DFT results

1. rutile titania, -1% biaxial strain parallel to (001): PBEsol elastic strain energy 2.746 meV/atom, direction-averaged in-plane stress σip (positive for tension) -3.823 GPa
2. monoclinic ordered TaPtS0.5Se3.5 (space group Pm, monoclinic), +2.25% biaxial strain parallel to (001): PBE+D3(BJ) longest Pt–neighbour distance in the first coordination sphere 3.109 Å, strain perpendicular to the (001) plane -2.153 %